Compound & Symmetry & Case & Functional & Remark & Result \\
\hline
gas-phase ion-pair formation e⁻ + Ru(CO)4(NCMe) → Ru(CO)4⁻ + MeCN⁺ + e⁻ & - & NCMe: acetonitrile & r2SCAN-D4//ωB97X-D3(BJ) & not checked against measurements & thermochemical reaction threshold ΔE(0 K) 10.50 eV \\
gas-phase dissociative ionization e⁻ + ZnEt(NH2) → ZnEt⁺ + NH2 + 2 e⁻ & - & - & CCSD(T)//ωB97X-D3(BJ) & not checked against measurements & thermochemical reaction threshold ΔE(0 K) 10.65 eV \\
subsurface interstitial F in stepped Mo(321) & - & 1.8 F atoms/nm², most stable site 2.15 to 4.3 Å deep & rev-vdW-DF2 & - & largest shift in a host atom's position 0.46 Å; elastic strain energy stored in the host lattice 2.08 eV \\
Ru(EtCp)2 adsorbed on bare α-Al2O3(0001) & - & coverage 0.73 per nm², intact & ωB97M-V//r2SCAN+rVV10 & not checked against measurements & energy of adsorption, negative when adsorption is favorable -1.84 eV \\
beta-Si$_3$N$_4$ & P6$_3$/m, hexagonal & oxygen-carbon pair (O$_{i}$–C$_{N}$), charge +2, spin 1/2, on the N site with 3 Si at a mean 1.73 Å, about C1 symmetry, nucleus: Si with 3 N at 1.70 to 1.72 Å and 1 C at 1.85 Å, 1.85 Å from the atom with the most spin & DD-PBE0 on HSE06 geometries & - & N↑ − N↓ in the atom's Voronoi cell 0.001 electrons \\
TiN & Fm$\bar{3}$m, cubic & bound I–vacancy pair, with the vacancy on the Ti site,, I next to 6 N and 4 Ti & r2SCAN & not checked against measurements; the small cell strains the interstitial, raising its energy & binding energy of interstitial iodine to the vacancy excluding ZPE (positive for attraction) 4.80 eV; E$_b$ of interstitial I to the vacancy (with ZPE, E$_b$ > 0 for attraction) 4.81 eV \\
TiSi$_2$(001) (Strukturbericht C54, clean surface) & - & Si atom (bonded to 2 N and 2 C) of intact adsorbed SiMe2(NMe2)2, coverage 0.64 per nm² & RPBE ΔSCF on r2SCAN+rVV10 geometries & not checked against measurements; the thin slab distorts; the surface is metastable, as it has a lower form; the hole is probably overscreened in this small cell & core-level Si 2p3/2 binding-energy shift (relative to Si bonded to 2 N and 2 C in gaseous SiMe2(NMe2)2, after adding the adsorbate-free surface's work function) -0.09 eV \\
amorphous In-Ga-Zn oxide (In:Ga:Zn = 5:1:3) & - & In atom (with a share of the trapped electrons; neighbours O at 2.12, 2.14 and 2.30 Å; nearest metal Ga at 2.71 Å; 2.6 Å from the defect) at an O vacancy holding one H (charge -1; as H on metal; the missing O was bonded to 1 Ga and 2 Zn; nearest metals Zn at 2.0 Å, Zn at 2.0 Å, Ga at 2.1 Å, In at 2.6 Å and Ga at 3.3 Å) & HSE06 on r2SCAN geometries & such values missed their lab check, which had only other elements; a learned potential made the glass; metals trap two of the electrons, and in HSE06 such forms are almost never as stable as charge +1 & ¹¹⁵In quadrupolar coupling constant C_Q 386 MHz; EFG asymmetry parameter η 0.78 \\
GaN & P6$_3$mc, hexagonal & sodium on the gallium sublattice at a threading mixed dislocation with b = 1/3⟨11-23⟩, Burgers vector 1/3⟨11-23⟩, line along [0001], glide plane (1-100), lowest core structure found, one defect per 10.4 Å of line & r2SCAN & not checked against measurements & (+1/0) transition level above the bulk valence band maximum for the defect at the dislocation core 0.81 eV; (0/-1) transition level above the bulk valence band maximum for the defect at the dislocation core 1.28 eV; (-1/-2) transition level above the bulk valence band maximum for the defect at the dislocation core 1.43 eV; (+1/0) transition level above the bulk valence band maximum for the defect in bulk material 0.12 eV; (0/-1) transition level above the bulk valence band maximum for the defect in bulk material 0.51 eV; (-1/-2) transition level above the bulk valence band maximum for the defect in bulk material 0.82 eV \\
gas-phase reaction SiBrI3 → SiBrI + I2 & - & - & optB88-vdW//PBE0-D3(BJ) & not checked against measurements & Δ$_r$H(298 K) 241.7 kJ mol⁻¹ \\
thermal atomic layer deposition of MoSi$_2$ from Mo(C$_6$H$_6$)$_2$ followed by Si$_2$H$_6$ on the Si-terminated (112) surface of tetragonal MoSi$_2$ & - & doses: 10 Pa for 2 s then 100 Pa for 10 s, with 5 s purges & a mean-field microkinetic model on rev-vdW-DF2 (worse than guessing on published processes) & this model missed its lab check; the model has no sink for the precursor's carbon, so any that stays limits growth; no sign that the precursor is stable; saturation is unsure, as dense layers rebuild the surface; rests on which adsorbates are assumed to crowd each other; the precursor may go on decomposing, so the real window may end far lower; the film may be impure & highest temperature of the ALD window, scanned from 50 to 400 °C 400 °C \\
a-InGaZnO (In:Ga:Zn = 1:3:2) & - & O atom (bonded to 3 Ga; 2.53 Å from the defect) at an O vacancy holding one H (charge -1; as H on metal; the missing O was bonded to 2 Ga and 1 Zn; nearest metals Zn at 1.9 Å, Ga at 2.0 Å, Ga at 2.7 Å, Ga at 3.2 Å and In at 3.4 Å) & HSE06 on r2SCAN geometries & such values missed their lab check; a learned potential made the glass; metals trap two of the electrons, and in HSE06 such forms are almost never as stable as charge +1 & oxygen-17 quadrupolar coupling C_Q 6.29 MHz \\
monoclinic (P21/c) HfO2 & - & clamped to the polar phase's (101) plane at -2% biaxial strain, in its own lowest orientation & r2SCAN & not checked against measurements; the monoclinic phase is strongly distorted & average clamped static dielectric constant 32.6; static permittivity normal to the film (at fixed strain, with its long axis at about 45° to the film's normal, its twofold axis in the film's plane and the normal within its acute angle) 22.4; ε$_∞$ (mean) 4.53; lowest eigenvalue of the clamped static dielectric tensor 15.9; intermediate principal static dielectric constant (strain-clamped) 24.3; ε$_{max}$^S (static, largest principal value) 57.7 \\
amorphous Si$_{36}$N$_{22}$C$_{28}$H$_{54}$ (SiCN:H, [H] = 39 at.%) & - & reaction Si-C + H2S → Si-SH + H-C of one molecule with one Si-C bond, at one 1.9 Å bond picked as typical, with the attacked Si bonded to 1 N and 3 C, and the leaving C to 1 H and 3 Si at angles of 104°, 110° and 121° to the bond & r2SCAN+rVV10 & the glass is a bond-switching model & ΔZPE of the pre-reaction complex (vs. free molecule + bare glass) 0.12 eV; zero-point correction to E$_{TS}$, with the free gas and the empty glass as reference 0.03 eV; ZPE correction to ΔE$_{rxn}$ (relative to the separated gas molecule and glass) 0.14 eV \\
Si2N2O & Cmc21 & Cu on Si's site, charge 0, spin 3/2, about C1 symmetry, nucleus: N with 2 Si at 1.75 to 1.77 Å and 1 Cu at 1.89 Å, 1.89 Å from the atom with the most spin & HSE06 & - & a$_{iso}$(¹⁴N) 22.5 MHz; ¹⁴N anisotropic hyperfine constant b (A∥ = a + 2b) 10.3 MHz; ¹⁴N nuclear quadrupole coupling constant 3.63 MHz; EFG asymmetry parameter η 0.06; N↑ − N↓ in the atom's Voronoi cell 0.883 electrons; l = 0 projected spin population in the atom's PAW sphere 0.033 electrons \\
the aqueous cleavage of the Si-Si bond of SiH(OH)2-SiH3 (a cluster model of silicon) by HF & - & 3 further explicit waters, etchant at 1 mol/L, associative path & LC-ωPBE-D3(BJ)/SMD//B3LYP-D4 & this method missed its lab check & effective activation Gibbs energy at 25 °C (maximum rise above the lowest preceding minimum, reactants included) 87.6 kJ mol⁻¹; per-bond log10 TST rate (rate in s⁻¹) for 1 M etchant at T = 25 °C -2.6 \\
the gas-phase dissociation RuF2(NH2) → RuF(NH2) + F & - & - & B2GP-PLYP-D3(BJ)//ωB97X-D3(BJ) & not checked against measurements; a ground state's spin is unsure & bond dissociation energy (BDE) at 0 K 3.92 eV \\
elementary step H$_2$* → 2H* on the Cu(111) surface & - & - & rev-vdW-DF2 & - & H–H distance at the transition state (breaking bond) 1.00 Å; ν$_{imag}$ of the transition state (magnitude, slab frozen) 614 1/cm; Bader charge on the adsorbate in the transition state (net) -0.15 e; ΔZPE‡ (forward) -0.05 eV \\
gas-phase reaction H2O + Si(CH3)(OSiH3)3 → CH4 + Si(OH)(OSiH3)3 & - & second reactant: a molecular model of a methyl; surface modeled: a low-k organosilicate & transition-state theory with Eckart tunneling on PW6B95-D3(BJ)//ωB97X-D3(BJ) & not checked against measurements & log10 rate constant (cm3 molecule-1 s-1, 100 °C, high-P limit) -38.7; log10 rate constant (cm3 molecule-1 s-1, 200 °C, high-P limit) -33.6; log10 rate constant (cm3 molecule-1 s-1, 300 °C, high-P limit) -30.2; log10 rate constant (cm3 molecule-1 s-1, 400 °C, high-P limit) -27.8 \\
Si$_{0.5}$Ge$_{0.5}$(100)-(2×1) with one Cl per dimer atom & - & etch step (*Ge)(*Si)SiCl2 → the surface without it + SiCl2(g) (SiCl2 leaving; once the site has reacted with 1 HCl), 1.22 nm² cell & r2SCAN+rVV10 & not checked against measurements; includes the strain of a crowded layer; one random arrangement of the alloy; the product is barely a minimum & reaction energy excluding product desorption 2.15 eV \\
wurtzite Al$_{0.67}$Sc$_{0.33}$N containing 16.7 at.% boron relative to total cations & - & (0001) film at +1% biaxial strain, one quasi-random Al24Sc16B8N48 cell, lowest unconstrained path found for polarization reversal in 48 formula units & HSE06 on r2SCAN+rVV10 geometries & - & calculated bandgap (at the transition state) 2.85 eV \\
adsorbate-free Ru(0001) surface & - & ordered monolayer of the carboxylic acid C11H5F17O2 (R-COOH → RCOO* + ½ H2, R = 1H,1H,2H,2H-perfluorodecyl), 2.27 molecules per nm², 1 per cell & BEEF-vdW on rev-vdW-DF2 geometries & not checked against measurements & energy change per molecule on reaction of the gas with the uncoated surface (negative if energy is released) -1.68 eV; bare-substrate work function 5.23 eV \\
a-InGaZnO$_4$ at a low density of 5.53 g/cm³ & - & In atom (with a share of the trapped electrons; neighbours O at 2.11, 2.14, 2.32 and 2.47 Å; nearest metal Ga at 2.64 Å; 1.71 Å from the defect) at an O vacancy (charge 0; the missing O was bonded to 1 In and 2 Ga; nearest metals Ga at 1.6 Å, In at 1.7 Å, Ga at 2.5 Å, Zn at 3.0 Å and Ga at 3.5 Å) & r2SCAN & not checked against measurements; a learned potential made the glass; with the core hole its sign may differ & initial-state In 1s binding energy relative to the average for indium in the defect-free film 0.24 eV; change in the atom's initial-state In 1s binding energy on introducing the defect 0.29 eV \\
W(OH) adsorbate on W(110) & - & - & rev-vdW-DF2 & - & d$_{min}$(W_ads-W_surf) 2.51 Å; W–O bond distance in the adsorbate 1.91 Å; O–H bond distance in the adsorbate 0.97 Å \\
AlHMe2 adsorbed on bare cubic TaN(100), distorted & - & coverage 0.65 per nm², intact & r2SCAN+rVV10 & the thin slab distorts; the surface is metastable, as it has a lower form & length of the shortest adsorbate-to-surface C-Ta bond 2.60 Å; length of the shortest adsorbate-to-surface H-Ta bond 1.94 Å; length of the shortest adsorbate-to-surface Al-N bond 1.86 Å; largest change in aluminum-hydrogen bond length on adsorption 0.138 Å; largest change in aluminum-carbon bond length on adsorption 0.067 Å \\
gas-phase reaction Te(tBu)2 + NH3 → Te(tBu)(NH2) + isobutane & - & - & r2SCAN-D4//PBE0-D3(BJ) & not checked against measurements & ΔH$_{rxn}$ at 298 K 7.4 kJ mol⁻¹ \\
gaseous GaH(NH2)2 & - & name: diamidohydridogallium & ωB97X-D3(BJ) & - & zero-point vibrational energy 1.559 eV; harmonic frequency of the softest vibrational mode 118 1/cm; maximum harmonic wavenumber ν̃_max 3737 1/cm \\
nitrogen-on-oxygen substitutional defect in amorphous indium-gallium-zinc oxide (In:Ga:Zn molar ratio of 5:1:6) & - & charge +1, as N bonded to an O, with O bonded to Zn at 1.99 Å, In at 2.35 Å, and N bonded to Ga at 1.94 Å, In at 2.11 Å, In at 2.24 Å & r2SCAN & a learned potential made the glass & O-N bond length 1.518 Å; highest harmonic vibrational frequency of the defect atoms (host fixed) 775 1/cm; Bader charge on that O atom -0.88 e; Bader charge on that N atom -0.91 e \\
the gas-phase ion-pair formation e⁻ + GaCl3(NMe3) → GaCl2(NMe3)⁺ + Cl⁻ + e⁻ & - & - & ωB97M-V//ωB97X-D3(BJ) & not checked against measurements & thermochemical reaction threshold ΔE(0 K) 7.28 eV \\
Si–N scission reaction between F⁻ and a water-solvated silicon nitride cluster (Si(NHSiH$_3$)(NH$_2$)$_2$-NHSiH$_3$) & - & 3 further explicit waters, etchant at 1 mol/L, associative path & r2SCAN-D4/SMD//B3LYP-D4 & this method missed its lab check; in ωB97M-V/SMD it lies below a neighboring minimum, so is no barrier from that side & relative free energy of the second transition structure (H transfer) at 25 °C, with the sum of the isolated reactants set to zero 54.1 kJ mol⁻¹ \\
gas-phase reaction Mo(N(CH3)2)4 → MoH(N(CH3)2)3 + CH3NCH2 & - & - & PBE0-D3(BJ) & not checked against measurements; a ground state's spin is unsure & Δ$_r$H(298 K) 180.8 kJ mol⁻¹; ΔS$_{rxn}$ (298 K, 1 bar) 216 J/(mol K) \\
SiI* dissociation to I* + Si* over Si-terminated NbSi$_2$(10$\bar{1}$2) & - & - & r2SCAN+rVV10//rev-vdW-DF2 & the same calculation in rev-vdW-DF2 missed its lab check; a pose with a barely broken bond is lower; the saddle is mainly another motion than the bond's breaking & activation energy from the adsorbed reactant 0.51 eV \\